[optB88-vdW] FeCo2 (space group P-3m1), (0001) surface, 18.5 Å film: DOS within ~0.2 eV of E_F = 1.245 states/eV per atom, spin polarization around the Fermi energy = -69.59 %, largest on-site spin moment = 2.482 μB
[revPBE] TiMo (space group Cmmm): DOS within ~0.2 eV of E_F = 1.260 states/eV per atom, mean Fermi velocity ⟨v_F⟩ = 4.243 10⁵ m/s